PBEsol on HSE06 geometries predicts that the Hf_Al-Mg_Al complex in AlN (aluminum nitride) (charge -1, spin 1/2, about Cs symmetry, nucleus: Al with 4 N at 1.87 to 1.90 Å, 5.27 Å from the atom with the most spin) (remark: rough, as it's sensitive to the k-mesh; the isotropic part lacks core polarization) has a ²⁷Al Fermi contact coupling A_iso of 26.2 MHz and a ²⁷Al dipolar hyperfine coupling b (A∥ = a_iso + 2b) of 0.83 MHz.
HSE06 gives the Si_Al-O_i complex in alpha-aluminium oxide (R-3c) (charge 0, spin 1/2, about C1 symmetry, nucleus: Al with 6 O at 1.83 to 2.03 Å, 1.85 Å from the atom with the most spin) (remark: this charge is never the stable one; the isotropic part lacks core polarization) a ²⁷Al Fermi contact coupling A_iso of -13.3 MHz and a ²⁷Al dipolar hyperfine coupling b (A∥ = a_iso + 2b) of 0.78 MHz.